[r2SCAN+rVV10] InGeTe2(0001) surface in R-3m, a half-occupied layer of In termination above Te: directionally averaged tensile surface stress = 0.5 N/m
[r2SCAN+U] VCaO3(110) surface in P-1, O termination above O and Ca: directionally averaged tensile surface stress = 1.5 N/m
[DFT (r2SCAN)] diiron carbide (Fe2C) in Pnnm, (110) facet, Fe termination above Fe and 2 C: directionally averaged tensile surface stress = 1.3 N/m
[DFT (r2SCAN)] Cu2Sb-type FeMnAs(110) surface, a half-occupied layer of Fe termination above MnAs: directionally averaged tensile surface stress = 1.1 N/m
[DFT (r2SCAN)] ZnNi2La2(001) surface in Immm, La termination above Ni2Zn: directionally averaged tensile surface stress = 2.5 N/m
[DFT (r2SCAN)] Sn2Cu4Sr(310) surface in I4/mcm, Cu termination above Sn: directionally averaged tensile surface stress = 0.6 N/m
[r2SCAN+rVV10] orthorhombic tin(II) selenide(011) surface in Pnma, Sn termination above Se: directionally averaged tensile surface stress = 0.2 N/m
[DFT (r2SCAN)] GaRu2Sc8(100) surface in Imm2, GaRu2Sc8 termination above GaRu2Sc8: directionally averaged tensile surface stress = 0.9 N/m